DFT results

According to PBE, a (101)-oriented surface of CuAl2-type Ta2Ni in I4/mcm, #140 (9.6 Å film) has an avg. NN distance r_NN of 2.542 Å, a geometric slab thickness excluding atomic radii of 7.960 Å and a separation of the closest pair of atoms of 2.433 Å.

According to r²SCAN, the (010) surface of Pt3NiSi4 in P21/m (5.3 Å film) has an avg. NN distance r_NN of 2.315 Å, a geometric slab thickness excluding atomic radii of 3.540 Å and a separation of the closest pair of atoms of 2.213 Å.

At the PBEsol level, a (11-20)-oriented surface of PbCdSSe in R3m, #160 (4.1 Å film) shows an avg. NN distance r_NN of 2.568 Å, a geometric slab thickness excluding atomic radii of 2.268 Å and a separation of the closest pair of atoms of 2.504 Å.

At the PBE+D3(BJ) level, a sheet of NbWSn2S8 in Cm, #8 (1 layer) shows an avg. NN distance r_NN of 2.452 Å, a thickness t measured between outermost atomic centres of 3.239 Å, a cell parameter a of 6.204 Å and a cell parameter along the b axis of 6.836 Å.

At the PBE level, the (11-20) surface of GeSiCSn in R3m (3.8 Å film) shows an avg. NN distance r_NN of 2.016 Å, a geometric slab thickness excluding atomic radii of 2.926 Å and a separation of the closest pair of atoms of 1.792 Å.

According to PBEsol, a (100) film of Al2O3 (about 12 Å thick, with In for the outermost Al) has an avg. NN distance r_NN of 1.804 Å, a thickness t measured between outermost atomic centres of 10.20 Å and a distance from a substituted site to the nearest host atom in the film of 2.065 Å.

According to PBE, a (0001)-oriented surface of W3Mo in R-3m, #166 (5.5 Å film) has an avg. NN distance r_NN of 2.553 Å, a geometric slab thickness excluding atomic radii of 3.984 Å and a separation of the closest pair of atoms of 2.527 Å.

At the PBE level, the (001) surface of rutile VO2 in P42/mnm (5.7 Å film) shows an avg. NN distance r_NN of 1.782 Å, a geometric slab thickness excluding atomic radii of 4.492 Å and a separation of the closest pair of atoms of 1.750 Å.